DFT results

crystal	symmetry	theory	remark	result
Ta3Ru	Pm-3n	r²SCAN	-	calculated energy gap including spin-orbit interaction 0.00 eV
CuHgPdO4	Imma	r²SCAN+U	-	distance to the convex hull 5 meV/atom; density 8.38 g/cm3; formation energy per atom including spin-orbit coupling -0.624 eV/atom
orthorhombic NiCa2P	Amm2, No. 38	r²SCAN	-	Bader partial charge averaged over Ca sites 1.31 e; Bader partial charge averaged over Ni sites -1.03 e; Bader partial charge averaged over P sites -1.60 e
triclinic C7H5BrN2S	P-1, No. 2	r²SCAN+rVV10 shifted to the HSE06 gap	-	photon energy at which the direct absorption coefficient reaches 1 μm⁻¹ 4.60 eV; calculated E_onset − E_g 0.04 eV; photon energy at which the direct absorption coefficient reaches 10 μm⁻¹ 4.68 eV; optical absorption coefficient for vertical transitions at a wavelength of 589 nm 0.00 per μm; ideal solar cell efficiency for a 0.5 μm thick absorber with direct absorption only 0.0 %
Cu6SnGe	P-6m2	r²SCAN	-	V/N 13 Å^3/atom
monoclinic BaSb2S4	Cc, No. 9	HSE	-	calculated direct gap E_g^dir 2.51 eV; calculated energy gap including spin-orbit interaction 2.38 eV; calculated smallest direct gap including spin–orbit coupling (SOC) 2.44 eV
orthorhombic Y2SbSe	Pmmn, No. 59	r²SCAN+rVV10	metallic, and in good metals electrons carry most of the heat	B/G ratio 1.67; longitudinal sound velocity v_L 4.75 km s⁻¹; shear sound velocity 2.74 km s⁻¹; Debye velocity 3.04 km s⁻¹; Debye temp. 304 K; theoretical minimum κ_L 0.64 W m-1 K-1
trigonal Fe2CuSr3O9	P-3m1, No. 164	r²SCAN+U	-	free-carrier plasma frequency 3.47 eV; Fermi velocity v_F (rms) 4.00 ×10⁵ m/s; ρλ 19.7 ×10⁻¹⁶ Ω m²; ħω_p,min 3.46 eV; max. plasma freq. 3.48 eV; ρ × λ (best axis) 19.6 ×10⁻¹⁶ Ω m²
triclinic Li5CuP3O11	P-1, No. 2	r²SCAN+U	-	Bader partial charge averaged over Li sites 0.91 e; Bader partial charge averaged over Cu sites 1.25 e; Bader partial charge averaged over P sites 3.87 e; Bader partial charge averaged over O sites -1.58 e
Mg8Pt2Ge	C2/m	r²SCAN	-	calculated energy gap including spin-orbit interaction 0.00 eV
orthorhombic Al3Ir2NiTiHf2	Amm2, No. 38	r²SCAN	-	avg. Im ε_inter for λ from 800 to 2500 nm 33
Tb2ZrS5	Pnma	r²SCAN	-	5d-projected electron count per Tb site in the occupied bands 1.8; 4d-projected electron count per Zr site in the occupied bands 2.6; 3p-projected electron count per S site in the occupied bands 4.7; occupied S 3p band center relative to the valence band maximum -2.55 eV
Y2GaSbO7	Imma	r²SCAN + SOC	-	energy separation of the spin-split valence bands 0.00 meV; valence-band spin-splitting constant 0.00 eV Å; spin splitting Δ_CB 0.00 meV; spin-splitting coefficient α_CB 0.00 eV Å
tetragonal ZnMg2Sr3	P4/mmm, No. 123	r²SCAN	metallic, and in good metals electrons carry most of the heat	B/G ratio 1.62; longitudinal sound velocity v_L 3.67 km s⁻¹; shear sound velocity 2.14 km s⁻¹; Debye velocity 2.37 km s⁻¹; Debye temp. 217 K; theoretical minimum κ_L 0.42 W m-1 K-1
tetragonal Ga3Ba5	I4/mcm, No. 140	r²SCAN	-	formation enthalpy -0.4 eV/atom
monoclinic FeMgCaNaSi4O12	C2, No. 5	r²SCAN+U shifted to the HSE06 gap	-	RI (long-wavelength limit) 1.70; ε_∞ 2.89; refractive index at 589 nm 1.72; optical anisotropy Δn in the long-wavelength limit 0.033; birefringence (λ = 589 nm) 0.036; V-number 43
orthorhombic Au2Pd8B	Imm2, No. 44	r²SCAN	-	Bader partial charge averaged over Pd sites 0.00 e; Bader partial charge averaged over Au sites -0.19 e; Bader partial charge averaged over B sites 0.40 e
triclinic SnCoF4	P-1, No. 2	r²SCAN+U	-	hole effective mass along a direction 21° from [1−10] 1.4 m0; hole effective mass along a direction 22° from [101] 3.0 m0; hole eff. mass (19° from ab-plane normal) 11 m0
trigonal Ti2NpRb3O8	P-3m1, No. 164	HSE	-	calculated direct gap E_g^dir 2.80 eV
tetragonal CrSrO3	-	r²SCAN+U	-	Bader partial charge averaged over Sr sites 1.63 e; Bader partial charge averaged over Cr sites 2.08 e; Bader partial charge averaged over O sites -1.23 e
hexagonal LiMnO4·3H2O	P63mc, No. 186	r²SCAN + SOC	-	energy separation of the spin-split valence bands 0.00 meV; spin splitting Δ_CB 0.00 meV
tetragonal SnPd2U2	P4/mbm, No. 127	r²SCAN	-	U spin moment magnitude (with SOC) 2.16 Bohr magnetons
Ca2ScTaO6	P21/c	r²SCAN	-	calculated direct gap E_g^dir 4.34 eV; calculated energy gap including spin-orbit interaction 4.28 eV
tetragonal InPdY2	P4/mmm, No. 123	r²SCAN	-	5p-projected electron count per In site in the occupied bands 2.4; occupied In 5p band centre relative to E_F -2.09 eV